Calculated properties

Co3Al (Pm-3m), interstitial H; r²SCAN (remark: in a cell of 8 atoms); ΔV on adding one H atom: 2.1 Å3
Ca15Al4Sb6Te12 (C2/m); r2SCAN+rVV10; calculated density: 4.30 g/cm^3; formation energy ΔEcp relative to the most competing phases: 30 meV per atom; cohesive energy (E_coh): 4.01 eV atom⁻¹
Pd2GaSn3(10-17) surface (R-3m); r²SCAN; surface energy γ: 0.6 J m⁻²
Mg6IrV11O36 (Cm); HSE; calculated VBM–CBM gap: 2.2 eV
PdAlTe2(101) surface (I-42d); r2SCAN+rVV10; work function Φ: 4.7 eV
Sr2Si5N8 (Cc); r²SCAN; shear modulus of elasticity: 101 GPa; Young's modulus: 253 GPa
IrS2 (Pnma); r2SCAN+rVV10; magnetic moment per atom: 0.0 Bohr magnetons per atom
HgTi2OTe2 (P4/mmm); r²SCAN; fraction of the Wulff shape covered by the predominant {hkl} family: 75 %; degree of flatness of the equilibrium particle shape: 6.75; degree of elongation of the equilibrium particle shape: 1; formation energy of a 5 nm nanoparticle: -1.299 eV atom⁻¹
CaCu3Ga (I4mm), (001) surface; GGA-PBEsol; surface energy γ: 1.1 J m⁻²
Al2Si2O7 (C2/m); HSE; calculated minimum direct band gap: 7.35 eV; calculated density: 3.45 g/cm^3; formation energy ΔEcp relative to the most competing phases: 94 meV per atom; vs experiment: Al2Si2O7 (metakaolinite): density 2.6 g/cm³ (298 K)
BiBeSiBO6 (Pca21), Al_{Be}; the study of a defect in HSE06 (with r2SCAN+rVV10's lattice and size correction); dopant donor ionisation energy from the conduction-band edge calculated with HSE06: 0.74 eV; defect acceptor ionization energy EA − EV calculated with HSE06: 4.87 eV; min(ET − EV, EC − ET) for the deepest defect level in HSE06: 0.74 eV
HfTa3Co2(101) surface (Fmm2), NM calculation; r²SCAN; surface energy γ: 2.8 J m⁻²
ZrTi2O6 (Cmc21); r²SCAN; K0: 129 GPa
TaGaAl2(101) surface (I-4m2); r²SCAN; surface energy γ: 1.9 J m⁻²
Zr2Be2C3 (R-3m); r²SCAN; shear modulus of elasticity: 188 GPa; Young's modulus: 440 GPa
Lu4Cu3Ag (Im-3m); r²SCAN; formation enthalpy: -0.3 eV atom⁻¹
Ca2Sc2O5(130) surface (Cmcm); r2SCAN+rVV10; ionisation energy: 4.3 eV
ordered SnTe0.75Se0.25 (Pm-3m); r2SCAN+rVV10; formation enthalpy: -0.3 eV atom⁻¹
CsAu (Pm-3m), face: (1 1 1); r2SCAN+rVV10; surface energy γ of the (111) face with its energetically favored termination: 0.24 J m⁻²
Co2P2O7 (P21/c); r2SCAN+U; maximum local magnetic moment: 2.62 μB; magnetization: 0.00 T; E(lowest non-FM order) − E(FM): -3 meV per magnetic atom
TiTaW2C4 (P-3m1), neutral V_{C}, C-rich; r²SCAN; ΔEf: -0.5 eV
Fe7Rh2Al (P4/mmm), element: Rh; r²SCAN; specific surface energy of the easiest face in its most favourable termination: 2.38 J m⁻²; electron work function for the energetically most favorable surface orientation and termination: 4.81 eV; proportion of rhodium on the lowest-energy crystal face as viewed from above: 20 %
Cd2GaTaN4 (I-42m); r²SCAN; volume per atom: 14 Å³/atom
ZrTe2 (P63mc); r2SCAN+rVV10; calculated density: 6.06 g/cm^3; formation energy ΔEcp relative to the most competing phases: 9 meV per atom; cohesive energy (E_coh): 4.71 eV atom⁻¹; DOS at the Fermi level: 0.22 per eV per atom; vs experiment: ZrTe2 (P-3m1): density 6.38 g/cm³, cohesive energy 4.58 eV per atom (heats of formation)
CoIn3(001) surface (P42/mnm), slab: large; RPBE (remark: relaxed again to a volume 9% larger than its try's); RPBE adsorption energy of CH3: 0.53 eV
AgHfF6 (C2/m), (20-1) surface; HSE06, as a correction to r2SCAN+rVV10 (remark: a learned potential puts a cut that couldn't be used 0.08 J/m² lower); HSE06 ionization potential: 9.64 eV; EA (HSE06, most stable surface): 6.78 eV
AgZnBeAlTe4 (Pc); r2SCAN+rVV10; calculated VBM–CBM gap: 2.1 eV
CaLuTl2 (P4/mmm); r²SCAN; formation enthalpy: -0.4 eV atom⁻¹
Na3LiBi4O12 (P21/m); r2SCAN+rVV10; calculated VBM–CBM gap: 1.4 eV
Ta3TcS6 (P6322); r²SCAN; K0: 125 GPa
Hf9Ti3Os8Pd8 (C2/m); r²SCAN; calculated density: 14.89 g/cm^3; cohesive energy (E_coh): 6.79 eV atom⁻¹; DOS at the Fermi level: 0.309 per eV per atom
Ba3Ge2Se2(010) surface (Amm2); r2SCAN+rVV10; surface energy γ: 0.4 J m⁻²